DFT results

CuZnAs in F-43m, (110) surface, 6.1 Å film | GGA-PBEsol | work function 4.8 eV
Ni7Nb in P-6m2, No. 187 | WC (remark: doubtful: the average over energy may be far from the value at the Fermi level itself, and can even change the other way) | density of states within about 0.4 eV of the Fermi level 1.436 states/eV per atom
Zr3ScO in Pm-3m, No. 221 | r²SCAN | density of states within about 0.4 eV of the Fermi level 0.891 states/eV per atom
FrNbF6 in R-3 | r²SCAN | volume 19 Å³ per atom